Calculated properties

Pb4S5Se2Sn3 [Cm, no. 8], neutral point defect Li_i, 42-atom supercell by DFT-r2SCAN -> largest shift of a host atom 0.374 Å
Hf2AsP [R3m], neutral C interstitial, 52-atom cell by DFT-r2SCAN -> largest shift of a host atom 0.219 Å
HfZr5C5 [P-1], neutral N interstitial, 33-atom cell by DFT-r2SCAN -> largest shift of a host atom 0.114 Å
YAgAl [P31m], neutral Al interstitial, 54-atom cell by DFT-r2SCAN -> largest shift of a host atom 3.096 Å
Pd3Sb2S2 [I213], neutral Sb-on-S antisite, 28-atom cell by DFT-r2SCAN -> largest shift of a host atom 0.158 Å
Cs2PdSeTe [Imm2, no. 44], neutral point defect Cu_i, 35-atom supercell by DFT-r2SCAN -> largest shift of a host atom 1.012 Å
ordered Mg0.25Cd0.375Zn0.375S [Pm, no. 6], neutral point defect F_i, 32-atom supercell by DFT-r2SCAN -> largest shift of a host atom 0.365 Å
Re4Al11 [P-1], neutral C interstitial, 30-atom cell by DFT-r2SCAN -> largest shift of a host atom 0.297 Å
Al2As6Ga5P [I-4m2, no. 119], neutral point defect P_i, 28-atom supercell by DFT-PBEsol -> largest shift of a host atom 1.111 Å
CCoLa2Mg [P4/mmm, no. 123], neutral point defect V_La, 30-atom supercell by DFT-r2SCAN -> largest shift of a host atom 3.155 Å
AgCLa2Ru [P4/mmm, no. 123], neutral point defect La_i, 30-atom supercell by DFT-r2SCAN -> largest shift of a host atom 0.825 Å
ScBiS2 [P1], neutral S vacancy (site 4 of 4), 32-atom cell by DFT-r2SCAN (remark: doubtful: a reported test of magnetic order or of stability may not show what is said of it) -> largest shift of a host atom 1.827 Å